Computed values

Crystal & Symmetry & System & Functional & Remark & Result \\
\hline
RhSi & P213, cubic & free-standing [100] NW (diameter 1.06 nm), 32-atom Rh16Si16 repeat unit, axial transport at 300 K & PBEsol on rescaled r²SCAN geometries & not checked against measurements & conductance in the ballistic limit 2.88 G₀; ballistic conductance per unit area 0.256 ×10¹⁵ S/m²; ballistic G/A as a fraction of the bulk value 2.60; conductivity ratio σ/σ_bulk assuming equal, constant relaxation times 1.94 \\
Ru & P63/mmc, hexagonal & free-standing [10-10] NW (diameter 0.86 nm), 20 atoms per unit cell, T = 300 K, transport along the wire axis & RPBE on rescaled r²SCAN geometries & not checked against measurements; functionals differ widely on its moments & conductance in the ballistic limit 6.03 G₀; ballistic conductance per unit area 0.793 ×10¹⁵ S/m²; ballistic G/A as a fraction of the bulk value 0.574; conductivity ratio σ/σ_bulk assuming equal, constant relaxation times 0.170; relative contribution of the majority spin channel to the total ballistic conductance 53 % \\
W & Im-3m, cubic & free-standing [111] NW (diameter 0.86 nm), 10 atoms per unit cell, T = 300 K, transport along the wire axis & r²SCAN & not checked against measurements & conductance in the ballistic limit 10.6 G₀; ballistic conductance per unit area 1.41 ×10¹⁵ S/m²; ballistic G/A as a fraction of the bulk value 1.69; conductivity ratio σ/σ_bulk assuming equal, constant relaxation times 0.897 \\
TiSi & Pnma & free-standing 0.55 nm diameter [001] nanowire, 8 atoms per repeat, as Ti4Si4, 300 K, current along the wire & PBEsol on rescaled r²SCAN geometries & not checked against measurements; a lower magnetic state may have been missed; the density wasn't fully converged & conductance in the ballistic limit 0.895 G₀; ballistic conductance per unit area 0.296 ×10¹⁵ S/m²; ballistic G/A as a fraction of the bulk value 1.21; conductivity ratio σ/σ_bulk assuming equal, constant relaxation times 0.555; relative contribution of the majority spin channel to the total ballistic conductance 58 % \\